{"compound": "ordered NbSe1.75Te0.25", "space_group": "P3m1", "system": "neutral tellurium-on-selenium antisite defect (site 2 of 7), 36-atom cell", "method": "PBE+D3(BJ)", "average outward displacement of the defect's nearest neighbors [angstrom]": 0.071, "largest displacement of a host atom [angstrom]": 0.079}
{"compound": "(100) CoCuNiRu surface", "space_group": "I-4m2", "system": "7.1 Å film", "method": "PBE", "work function Φ [eV]": 5.00}
{"compound": "Al4CuTi", "space_group": "I-4m2", "system": "neutral titanium vacancy, 24-atom cell, from the pure elements", "method": "PBE", "formation energy E_f [eV]": 1.56}
{"compound": "BiF6Na", "space_group": "Fm-3m", "system": "neutral sodium vacancy, 32-atom cell, from the pure elements", "method": "r²SCAN", "formation energy E_f [eV]": 8.44}
{"compound": "(11-20) WZ AlAs surface", "system": "6.0 Å film", "method": "PBEsol", "surface energy per unit area [J/m2]": 0.78}
{"compound": "C3Ta2V", "space_group": "I4/mmm", "method": "PET-OMat-S (machine-learned potential)", "bulk modulus B0 [GPa]": 304}
{"compound": "Ga2In2Se3Te", "space_group": "R3m", "system": "bismuth on the selenium site (site 1 of 3), 1 in 12", "method": "r2SCAN+D3(BJ)", "unit-cell parameter a [angstrom]": 3.982, "lattice parameter c [angstrom]": 50.22, "⟨dNN⟩ (dopant site, 3-fold coordination) [angstrom]": 2.673, "atomic volume change ΔΩ/Ω0 [%]": 1.363}
{"compound": "(101) SiTa2 surface", "space_group": "I4/mcm", "system": "5.9 Å film", "method": "r²SCAN", "work function Φ [eV]": 3.91}
{"compound": "LaNi2P2", "space_group": "I4/mmm", "system": "sulfur on the phosphorus site, 5.56% S", "method": "r²SCAN", "unit-cell parameter a [angstrom]": 3.939, "lattice parameter c [angstrom]": 10.16, "⟨dNN⟩ (dopant site, 5-fold coordination) [angstrom]": 2.494, "atomic volume change ΔΩ/Ω0 [%]": 2.132}
{"compound": "HfS8TaZr2", "system": "neutral sulfur vacancy (site 2 of 4) in a sheet, 24-atom cell", "method": "PBE", "work function Φ [eV]": 5.21}
{"compound": "Cu2InGaO4", "space_group": "Pnnm", "system": "Cl substituting for O (next to 1 Cu, 1 Ga and 2 In), 12.5% Cl", "method": "PBE", "unit-cell parameter a [angstrom]": 5.805, "lattice parameter b [angstrom]": 11.89, "lattice parameter c [angstrom]": 3.165, "⟨dNN⟩ (dopant site, 4-fold coordination) [angstrom]": 2.581, "atomic volume change ΔΩ/Ω0 [%]": 6.164}
{"compound": "(10-10) wurtzite BN surface", "system": "11.1 Å film", "method": "HSE06", "conduction band minimum below the vacuum level [eV]": 2.06, "measured": "BN (cubic, F-43m): electron affinity -0.3 eV"}
{"compound": "ordered Mg0.5Zn0.5S", "space_group": "Pmc21", "method": "PBE", "mass per unit volume [g/cm^3]": 2.953, "mean NN distance [angstrom]": 2.385, "avg. distance from Zn to its 4 NNs [angstrom]": 2.371, "avg. distance from Mg to its 4 NNs [angstrom]": 2.455}
{"compound": "Pt3Si4Zr", "space_group": "Pm", "system": "tantalum on the zirconium site, under -3% of biaxial strain in the (001) plane (on the ordered crystal's own axes), 1 in 4", "method": "PBE", "DOS near EF (about ±0.4 eV) [states/eV per atom]": 0.440}
{"compound": "ZrNbCN", "space_group": "P4/mmm", "system": "neutral N vacancy, 32-atom cell, from the pure elements", "method": "r²SCAN", "formation energy E_f [eV]": 3.29}
{"compound": "2H-LiNbS2", "method": "PBE", "heat of formation [eV/atom]": -1.35}